monoclinic scandium tin telluride Sc5SnTe5 [C2/m, monoclinic], (100) facet, film thickness 6.1 Å by r²SCAN -> vacuum work function 4.02 eV
elpasolite CuKCs2F6 by PBE0-1/3 (remark: doubtful) -> calculated widest band gap in the vicinity of the Fermi level 6.325 eV
tetragonal La-Cu-Zn compound LaCu2Zn2 [I4/mmm, tetragonal], neutral Cu_i, 25-atom supercell by r²SCAN -> D(E) averaged from about 0.4 eV below to about 0.4 eV above E_F 0.559 states/eV per atom
monoclinic ordered In0.25Ga0.75As0.5Sb0.5 [C2, monoclinic], neutral v_In, 32-atom supercell, referenced to the pure elements by PET-OMAD-S (machine-learned potential) -> formation energy E_f 2.24 eV
Ti2Ta2Nb2C3 [C2/m], (001) surface, 7.2 Å film by r²SCAN (remark: doubtful: it includes the strain energy of another functional's geometry) -> surface energy γ 2.53 J m-2
rhombohedral ordered YTe0.5S0.5 [R3m, rhombohedral] by PBEsol -> single-crystal elastic constant C13 62.75 GPa, single-crystal elastic constant C33 146.8 GPa, single-crystal elastic constant C44 69.50 GPa, Poisson's ratio (Hill) 0.250, longitudinal wave velocity of the polycrystalline aggregate 5.068 km s⁻¹, transverse acoustic velocity v_T in polycrystalline form 2.926 km s⁻¹
In2GaAl3Sb6 [P-4m2], neutral Sb-on-In antisite, 24-atom cell by HSE06 -> calculated widest band gap in the vicinity of the Fermi level 0.283 eV, calculated energy of the lowest unoccupied state relative to the highest occupied state 0.283 eV
cubic Mg-Y-Pd-Ag compound MgYPdAg [F-43m, cubic], (110) facet, film thickness 16.8 Å by HSE06 -> D(E) averaged from about 0.2 eV below to about 0.2 eV above E_F 0.546 states/eV per atom
cubic Ca-Ag-In compound Ca2AgIn [Fm-3m, cubic] by MACE-MPA-0 (machine-learned potential) -> longitudinal wave velocity of the polycrystalline aggregate 3.412 km s⁻¹, transverse acoustic velocity v_T in polycrystalline form 1.894 km s⁻¹, elastic Debye temperature θ_D 207.1 K
tetragonal cadmium indium oxide CdIn2O4 [I41/amd, tetragonal], Ag_Cd, 1 in every 4 substituted by HSE06 -> total magnetization of the cell 1 Bohr magnetons
triclinic gold gallium telluride AuGaTe2 [P1, triclinic], I_Te (site 1 of 4), 1 in every 12 substituted by optPBE-vdW (remark: doubtful) -> ΔE_sub -0.15 eV
rhombohedral Al2In3N4As [R3m, rhombohedral], (11-20) facet, film thickness 5.3 Å by PBEsol -> valence band maximum below the vacuum level 4.97 eV